low-density a-InGaZnO₄ (ρ = 5.53 g/cm³), Zn atom (bonded to 4 O at 1.88 to 2.05 Å), defect-free, melt-quenched sample 8 | HSE06 on r2SCAN geometries (remark: such values missed their lab check; a learned potential made the glass) | ⁶⁷Zn C_Q: 23.1 MHz